Computed values

| Crystal | Symmetry | Case | Theory | Remark | Result |
|---|---|---|---|---|---|
| Li2Zr2NbN4 | No. 166 | - | r2SCAN | - | density 5.99 g/cm³; cohesive energy 5.87 eV/atom; states at Fermi level 0.222 per eV per atom |
| scheelite-type rubidium perrhenate | - | - | r2SCAN | - | electronic permittivity by r2SCAN 2.57 |
| PdGeS | No. 198 | - | r²SCAN+rVV10 | without LO-TO splitting | highest zone-center phonon 340 cm⁻¹ |
| monoclinic neodymium dititanate | No. 4 | U: 5, valence: 3 | r²SCAN+U, with Nd³⁺ and U = 5 eV | - | position of the highest filled 4f level by r2SCAN+U -2.0 eV; position of the lowest empty 4f level by r2SCAN+U 4.7 eV |
| TcOs3Pt2Be2 | No. 99 | - | r2SCAN | - | formation energy -0.30 eV per atom |
| Sr2AsBr | No. 166 | - | DD-r²SCANH with spin-orbit coupling | - | calculated band gap 2.63 eV |
| Na3CrO3F3 | No. 1 | - | HSE06 | - | calculated least direct gap 3.94 eV |
| Bi3SI7 | P3m1 | - | r²SCAN+D4, averaged at 300 K | - | mean hole mass 2.36 mₑ |